Computed values

elementary step RuOF4* → RuF4* + O* on F-covered Ru(0001) with 11.8 preadsorbed F atoms per nm², 1.02 nm² cell | optB88-vdW//rev-vdW-DF2 (remark: the same calculation in rev-vdW-DF2 missed its lab check on clean surfaces' barriers) | barrier height from the adsorbed reactant to the transition state: 1.29 eV | energy of the activated complex relative to the reactant in the gas phase: 0.92 eV
dissociation of adsorbed CH3CH2I to adsorbed C2H5 and I on Mo(110) with 2.3 preadsorbed acetylacetonate ligands per nm², 1.75 nm² cell, acac: acetylacetonate | optB88-vdW//rev-vdW-DF2 (remark: the same calculation in rev-vdW-DF2 missed its lab check on clean surfaces' barriers; the layer has a lower arrangement that the search missed) | barrier height from the adsorbed reactant to the transition state: 0.71 eV
reaction Hf(NH3)Cp2Cl* → Hf(NH2)Cp2Cl* + H* on Hf/N-terminated HfN(100) | optB88-vdW//rev-vdW-DF2 (remark: the same calculation in rev-vdW-DF2 missed its lab check) | barrier height from the adsorbed reactant to the transition state: 0.84 eV
splitting of surface-bound OH into hydrogen and oxygen adatoms on the (211) face of rhodium precovered with 7.5 carbon atoms per square nanometer, 1.07 nm² cell | r2SCAN+rVV10//rev-vdW-DF2 (remark: the same calculation in rev-vdW-DF2 missed its lab check on clean surfaces' barriers; the surface itself rearranges; the search may have missed a lower arrangement of the layer; may include a further rebuilding of the surface; the slab's lower magnetic state isn't used) | barrier height from the adsorbed reactant to the transition state: 1.35 eV | activation energy of the reverse reaction from the separately adsorbed products: 1.33 eV | ΔE_TS relative to the clean surface (gas-phase reference for both): 0.75 eV
the reaction cyclo[CH(O)CHCHCHCHCH]* → C6H6* + O* on Ir(100) | rev-vdW-DF2 (remark: this method missed its lab check) | barrier height from the adsorbed reactant to the transition state: 0.27 eV
CH2OH(ads) → CHOH(ads) + H(ads) on RuAl(110) with mixed Al/Ru termination | r2SCAN+rVV10//rev-vdW-DF2 (remark: the same calculation in rev-vdW-DF2 missed its lab check; the slab's lower magnetic state isn't used) | barrier height from the adsorbed reactant to the transition state: 0.07 eV
CH3C(CH2)CH2* → CH3C(CH)CH2* + H* step on a θ-CuAl2(101) slab with mixed Al/Cu termination | r2SCAN+rVV10//rev-vdW-DF2 (remark: the same calculation in rev-vdW-DF2 missed its lab check; the surface itself rearranges) | barrier height from the adsorbed reactant to the transition state: 1.08 eV
the reaction Al(dmap)(CH3)2* → Al(dmap)(CH3)* + CH3* on Al-terminated Ni2Al3(10-11), dmap: 1-dimethylamino-2-propoxide | rev-vdW-DF2 (remark: this method missed its lab check; the saddle has no imaginary mode on a rigid slab) | barrier height from the adsorbed reactant to the transition state: 0.31 eV | energy of the activated complex relative to the reactant in the gas phase: -1.27 eV
SiH4* → SiH3* + H* on Ni/Si-terminated NiSi(111) with 1.9 Me-amd per nm², 1.54 nm² cell, Me-amd: N,N'-dimethylacetamidinate | RPBE//rev-vdW-DF2 (remark: an adsorbed state may be short-lived; the search may have missed a lower arrangement of the layer) | barrier height from the adsorbed reactant to the transition state: 0.57 eV
reaction Co(CH3CH(CH3)NCHCNCH(CH3)CH3)(iPr-dad)* → Co(iPr-dad)* + CH3CH(CH3)NCHCNCH(CH3)CH3* on Co/Si-terminated CoSi2(110), iPr-dad: 1,4-diisopropyl-1,4-diazabutadiene | rev-vdW-DF2 (remark: this method missed its lab check) | barrier height from the adsorbed reactant to the transition state: 0.87 eV
reaction Ni(iPr-dad)2* → Ni(iPr-dad)* + iPr-dad* on Al/Ni-terminated NiAl(110) precovered with 4.9 C2H5 per nm², 1.64 nm² cell, iPr-dad: 1,4-diisopropyl-1,4-diazabutadiene | RPBE//rev-vdW-DF2 (remark: a lower path may have been missed; the reactant is unbound in this method, so this means little) | barrier height from the adsorbed reactant to the transition state: 2.44 eV